amorphous SiO2 with 4.1 OH per nm², reaction O-H* + (O)2GaEt* → (O)3Ga* + C2H6 (later ligand exchange; following O-H* + GaEt3 → O-GaEt2* + C2H6 and then O-H* + O-GaEt2* → (O)2GaEt* + C2H6; the grafted Ga is bonded to two O of the surface), 1.45 nm² cell | transition-state theory on RPBE//r2SCAN+rVV10 (remark: r2SCAN+rVV10 missed its lab check on barriers; may be largely strain; one patch of a glass that a learned potential made) | lg(k/s⁻¹) at 100 °C -11.7 | lg(k/s⁻¹) at 200 °C -6.7 | lg(k/s⁻¹) at 300 °C -3.3 | lg(k/s⁻¹) at 400 °C -1.0
otherwise H-terminated Si(001)-(2×1) with nonrebonded SB steps, reaction SiH3CH3(g) → SiH2CH3* + H* (dissociative adsorption) at two neighbouring atoms of a step's edge (bare Si and bare Si), 4.73 nm² surface cell | transition-state theory on HSE06-D3(BJ)//r2SCAN+rVV10 (remark: r2SCAN+rVV10 missed its lab check on barriers; a spin crossing wasn't calculated) | log10 k_ads→TS (k in s⁻¹) at 800 °C 11.6 | log10 k_ads→TS (k in s⁻¹) at 1000 °C 11.7
otherwise unpassivated Si(001)-(2×1), reaction BH2* → BH* + H* (decomposition of an adsorbed fragment; the group's H moves to a surface Si atom that is three or more bonds from its site, and its B atom bonds to a surface Si atom that is two bonds from its site) at the two atoms of one dimer (Si-BH2 and Ge-H), 2.36 nm² surface cell | transition-state theory on RPBE//r2SCAN+rVV10 (remark: r2SCAN+rVV10 missed its lab check on barriers; the starting surface may have a lower form) | lg(k/s⁻¹) at 400 °C 4.4 | lg(k/s⁻¹) at 600 °C 6.2 | lg(k/s⁻¹) at 800 °C 7.3 | lg(k/s⁻¹) at 1000 °C 8.1
W(110) with 3.5 F per nm² on its terrace, etch step *WF4 + *F → WF5(g) (the W is an adatom, and takes F from the terrace), 1.13 nm² cell | transition-state theory on rev-vdW-DF2//r2SCAN+rVV10 (remark: not checked against measurements; the products lie above the transition state; the reference surface isn't in its lowest form; the surface rearranged as it relaxed) | log10[k(25 °C)/s⁻¹] for crossing the barrier -2.1 | log10[k(250 °C)/s⁻¹] for crossing the barrier 3.8 | log10[k(600 °C)/s⁻¹] for crossing the barrier 7.0
bare InAs(110), reaction MoO2Cl2 → MoO2Cl* + Cl* (dissociative adsorption), 1.57 nm² cell | transition-state theory on r2SCAN+rVV10 (remark: this method missed its lab check on barriers) | log10 k_ads→TS (k in s⁻¹) at 100 °C 10.2 | log10 k_ads→TS (k in s⁻¹) at 200 °C 10.7 | log10 k_ads→TS (k in s⁻¹) at 300 °C 11.0 | log10 k_ads→TS (k in s⁻¹) at 400 °C 11.2
otherwise clean GaN(10-10), reaction In(CH3)2* → InCH3* + CH3* (decomposition of an adsorbed fragment; the group's CH3 moves to a surface Ga atom that is three or more bonds from its site, and its In atom bonds to a surface N atom that is two bonds from its site) at two bonded surface atoms (Ga-H and N-In(CH3)2), 1.32 nm² cell | transition-state theory on HSE06-D3(BJ)//r2SCAN+rVV10 (remark: r2SCAN+rVV10 missed its lab check on barriers; the surface rearranged as it relaxed) | lg(k/s⁻¹) at 700 °C 11.6 | lg(k/s⁻¹) at 900 °C 11.7 | lg(k/s⁻¹) at 1100 °C 11.8
β-Si₃N₄(0001) surface with 6.0 NH₂/nm² and 6.0 NH/nm², reaction Hf-N-H* + BCl3 → Hf-N-BCl2* + HCl (next cycle's ligand exchange; following N-H* + HfCl4 → N-HfCl3* + HCl and then N-HfCl3* + NH3 → N-HfCl2(NH2)* + HCl and then N-HfCl2(NH2)* + NH3 → N-HfCl(NH2)2* + HCl and then N-HfCl(NH2)2* + NH3 → N-Hf(NH2)3* + HCl; the grafted Hf is bonded to one N and two NH2 of the surface), 1.50 nm² surface cell | transition-state theory on rev-vdW-DF2//r2SCAN+rVV10 (remark: r2SCAN+rVV10 missed its lab check on barriers; the products lie above the transition state) | log10 k_int (k_int in s⁻¹, from an intermediate) at 100 °C 4.7 | log10 k_int (k_int in s⁻¹, from an intermediate) at 200 °C 6.7 | log10 k_int (k_int in s⁻¹, from an intermediate) at 300 °C 8.0 | log10 k_int (k_int in s⁻¹, from an intermediate) at 400 °C 8.9